- zinc blende Al0.83Sc0.17N with In on 4.17% of the cation sites, stress-free, one quasi-random Al38Sc8In2N48 cell: r²SCAN+rVV10 Al effective coordination number 4.0, average length of bonds to Al 1.903 Å, Sc effective coordination number 4.0, average length of bonds to Sc 2.063 Å, In effective coordination number 4.0, average length of bonds to In 2.120 Å
- gas-phase reaction Sn(NMe2)4 + NH3 → Sn(NH2)(NMe2)3 + HNMe2: PBE0-D3(BJ) size of the imaginary frequency along the reaction coordinate at the transition state 1202 cm-1, TS N-H bond distance (cleaving bond) 1.309 Å, TS Sn-N bond distance (cleaving bond) 2.203 Å, interatomic distance between nitrogen and hydrogen in the transition state, for the bond that forms 1.272 Å, interatomic distance between tin and nitrogen in the transition state, for the bond that forms 2.266 Å
- initially bare amorphous HfO2 surface at an adsorbed HCl coverage of 0.8 nm⁻², reaction HCl(g) → HCl(surface, split or whole), in-plane supercell area: 1.20 nm2: r²SCAN+rVV10 (remark: not checked against measurements; one patch of a glass that a learned potential made) average reaction energy from zero to this coverage -2.74 eV
- (101) surface of α-cristobalite SiO2 with a single-silanol density of 4.9 nm⁻², C atom (in C4H12NSi; bonded to N and 3 C) of the adsorbed product of the step O-H* + SiH2(NHtBu)2 → O-SiH2(NHtBu)* + tBuNH2, at a coverage of 0.61/nm²: r²SCAN on r²SCAN+rVV10 geometries (remark: the product may have lower forms) Bader charge on C in the ground state 0.39 e, Bader charge on C in the core-hole state, including the charge of the hole -0.71 e, extra electrons in the adsorbate's Bader volumes with the core hole relative to the ground state (overestimate of charge transfer) 0.08
- reaction TiCl(OH)(g) + e⁻ → Ti(OH)⁺(g) + Cl(g) + 2e⁻: ωB97M-V//ωB97X-D3(BJ) (remark: not checked against measurements) 0 K thermochemical threshold energy 11.54 eV
- polar o-ZrO2 with 3.12% of the cations replaced by Ca and 1.56% of the O sites left vacant as compensation, uniform cation-plane-crossing switching path through Pbcm (oxygen crosses), (111) film, ε_biax = -1%, one quasirandom Zr31CaO63 cell: r²SCAN+rVV10 average displacement of the anions with respect to the cations 0.687 Å, effective charge of an anion over its travel -2.00 e
- am-InGaZnO4, Zn atom (bonded to 4 O; 3.46 Å from the defect) at an O vacancy holding one H (charge -1; as H on metal; the missing O was bonded to 3 In and 1 Ga; nearest metals In at 1.6 Å, In at 1.8 Å, In at 2.2 Å, Zn at 3.5 Å and Ga at 3.6 Å): r2SCAN meta-GGA (remark: such values missed their lab check; a learned potential made the glass; metals trap two of the electrons, and in HSE06 such forms are almost never as stable as charge +1) QCC C_Q for Zn-67 -14.2 MHz, electric field gradient asymmetry parameter 0.60
- dissociation of H from adsorbed SiH3OC(CH3)(CHC(CH3)(O)), leaving SiH2OC(CH3)(CHC(CH3)(O))* with H* also adsorbed, at Ni(111): RPBE//rev-vdW-DF2 (remark: not checked against measurements; a lower, chelated state may have been missed) ΔE_rxn (species adsorbed separately) -0.87 eV
- monoclinic Ga2O3, Be substitutional on Ga, Ga_tet site, q = -1, direction-averaged, no scattering from free electrons or holes: PBEsol (partly with r²SCAN force constants) + T-matrix and Boltzmann transport (remark: the same calculation in r2SCAN missed its lab check on dopants that give free carriers; the defect's scattering is probably a little low; the change in the bonds probably reaches beyond the atoms calculated) defect concentration nd that lowers κL by 10% at room temperature 1.4e+20 per cm³
- AlF3/Al3Ta(110) (Al-terminated): detailed balance with unit sticking on r²SCAN+rVV10//rev-vdW-DF2 (remark: the same calculation in rev-vdW-DF2 missed its lab check on binding energies) base-10 logarithm of the desorption rate constant in s⁻¹ at 200 °C -11.1, base-10 logarithm of the desorption rate constant in s⁻¹ at 300 °C -6.3, base-10 logarithm of the desorption rate constant in s⁻¹ at 400 °C -2.9
- the first transition state in the aqueous cleavage of the Ge-Ge bond of Ge(GeH3)(OH)2-GeH3 (a cluster model of germanium) by HF with H3O⁺, 3 further explicit waters, etchant at 1 mol/L, its parts already together, associative path; at this point: Ge-F forms and 2 H transfers: ωB97M-V/SMD//B3LYP-D4 bond order (Wiberg) of the Ge–Ge linkage to the departing fragment 0.95, IAO net charge q(Ge) of the central atom 0.87 e, intrinsic atomic orbital (IAO) charge of the departing germanium 0.32 e, Wiberg bond order of the Ge–F bond being formed 0.24
- O vacancy that has trapped two H in amorphous In–Ga–Zn oxide of composition In:Ga:Zn = 2:1:2, n-type limit (EF at the CBM), references ½O2 and ½H2: r2SCAN meta-GGA (remark: a learned potential made the glass; not checked against measurements) formation energy spread (1σ) over sites at charge +2 0.38 eV, formation energy spread (1σ) over sites at charge 0 0.30 eV
- H-covered AlN(000-1), reaction Al(CH3)3(g) + H* → Al(CH3)2* + CH4(g) (exchange with a surface group; the molecule's C atom bonds to the surface group's H atom, and the rest of the molecule stays on the surface) at a surface N atom, H on three top atoms in four, 1.00 nm² cell: r²SCAN+rVV10 (remark: not checked against measurements) adsorption energy prior to reaction, negative for binding -2.25 eV, E(separated products) − E(separated reactants) -1.67 eV, reaction energy to the adsorbed product state, referenced to the separated reactants, before desorption -1.86 eV, product desorption energy 0.19 eV
- clean Cu(100), ordered monolayer of the alkyne C20H38 (R-C≡CH → RCC* + ½ H2, R = octadecyl), 5.26 molecules/nm², 2 per cell: BEEF-vdW on rev-vdW-DF2 geometries (remark: this kind of calculation missed its lab check; such changes were mostly too negative) change in work function after coating (Δφ) -1.90 eV
- amorphous In-Ga-Zn oxide (In:Ga:Zn = 1:2:1), O atom (bonded to 2 Ga and 1 Zn at 1.87 to 1.96 Å), defect-free, quenched sample 4: HSE06 on r²SCAN geometries (remark: such values missed their lab check; a learned potential made the glass) ¹⁷O quadrupolar coupling constant C_Q 4.86 MHz
- polar o-ZrO2 with 12.5% of the cations replaced by Fe and 3.12% of the O sites left vacant as compensation, unstressed, disorder represented by a single Zr28Fe4O62 quasirandom cell: r²SCAN+rVV10 V per cation 33.70 Å^3, average polar anion displacement relative to the fluorite structure 0.247 Å, net cell spin moment with initial moments aligned parallel 20 μB
- c-Si, complex of interstitial H and a substitutional Ge impurity, overall spin moment 0 μB when the defect charge is +1, 1 μB when it is 0: r2SCAN meta-GGA (remark: one charge is never the lowest (negative U); such barriers missed their lab check, and real ones can be far lower) Marcus activation energy for electron capture by the defect in charge state +1 0.10 eV
- S diffusion in bulk fcc Rh: RPBE (remark: the same calculation in r2SCAN missed its lab check) excess energy of S on a substitutional site over the most favorable S configuration there 0.00 eV, energy of the S–vacancy complex on Rh sites above the most stable S configuration there 1.11 eV, relative energy of the S interstitial or interstitialcy, referenced to the most stable S state there 0.73 eV
- amorphous oxide of Ga and Zn in the atomic ratio 2:1, O atom (bonded to 2 Ga and 1 Zn; 2.91 Å from the defect) (the lower in coupling of 2 such) at an O vacancy (charge 0; the missing O was bonded to 3 Ga; nearest metals Ga at 1.6 Å, Ga at 1.7 Å, Ga at 2.4 Å, Ga at 2.8 Å and Zn at 3.1 Å): HSE06 on r²SCAN geometries (remark: such values missed their lab check; a learned potential made the glass; includes a lasting rearrangement of the glass) ¹⁷O quadrupolar coupling constant C_Q 5.04 MHz
- aqueous reaction H3PO4 + Si(OH)3(OSi(OH)2(NHSiH3)) → SiH3(NH2) + Si(OH)2(OSi(OH)3)(OP(O)(OH)2), 1 M undissociated species in pure water, implicit solvent only: ωB97M-V/SMD//B3LYP-D4 (remark: checked against only a few measurements) free energy of reaction ΔGr (T = 25 °C) -38.6 kJ/mol, electronic reaction energy -49.4 kJ/mol
- elementary step CH3CHCH* + * → CH3CCH* + H* on Ru(10-11): harmonic transition-state theory on rev-vdW-DF2 (remark: this method missed its lab check on barriers) log10 kf(200 °C) in s⁻¹ 12.1, log10 kf(300 °C) in s⁻¹ 12.3, log10 kf(400 °C) in s⁻¹ 12.4, lg(k_rev/s⁻¹) at 300 °C, site-normalised, unit coverages 5.6
- gas-phase reaction Ga(iPrCp) → Ga + iPrCp: r²SCAN-D4//PBE0-D3(BJ) (remark: not checked against measurements) BDE at 298 K 336.2 kJ/mol
- antipolar orthorhombic (Pbca) ZrO2 doped with 6.25 cat.% Sc, charge-compensated by oxygen vacancies on 1.56% of the O sites, epitaxially strained to the (001) plane of the polar phase at 0% biaxial strain, in its own lowest-energy orientation, single Zr30Sc2O63 SQS: HSE06 on r²SCAN+rVV10 geometries (remark: not checked against measurements) relative energy (polar Pca2_1 film = 0) -2.8 meV per formula unit
- transition state of the gas-phase reaction RuO4 + HOSiH2OSiH2OH → RuO3(OSiH2OSiH2OH)(OH), singlet path; second reactant: a molecular model of a pair of neighbouring silanols; surface modeled: silica: ωB97X-D3(BJ) r(H–O) for the bond being broken 1.31 Å, H–O Mayer BO (bond being broken) 0.32, Ru-O distance (forming bond) 2.20 Å, MBO of the forming Ru–O bond 0.53, H-O distance (forming bond) 1.12 Å, MBO of the forming H–O bond 0.60